Computed values

Formula & System & Method & Remark & Excess specific resistance relative to the clean boundary [fΩ m²] & Area-specific resistance [fΩ m²] & Mean electron reflection probability [%] & G/A (Landauer) [×10¹⁵ S/m²] \\
\hline
W-decorated bcc Mo Σ11(332)[1$\bar{1}$0] symmetric tilt GB & on Mo sites, solute coverage 1.07 atoms/nm² & LAK + Landauer transport & the same calculation in r2SCAN missed its lab check on pure metals' clean boundaries; the solute hardly binds there; the solute's site lies off the boundary plane; may not be converged & 0.008 & 0.965 & 52.8 & 0.5467 \\
Mg at the Σ5 (001) twist grain boundary in fcc Cu & substituting for Cu, 1.56 solute atoms per nm² & LAK + Landauer transport & the same calculation in r2SCAN missed its lab check on pure metals' clean boundaries; may not be converged & 0.011 & 0.168 & 15.6 & 0.9314 \\
Mn-decorated (11$\bar{2}$2)[1$\bar{1}$00] symmetric tilt grain boundary in hcp Ru & on Ru sites, solute coverage 4.23 atoms/nm² & r2SCAN + Landauer transport & this method missed its lab check on pure metals' clean boundaries; the functionals differ widely on the added resistance; what a magnetic solute adds depends strongly on the functional; may not be converged & 0.189 & 0.581 & 49.4 & 0.8501 \\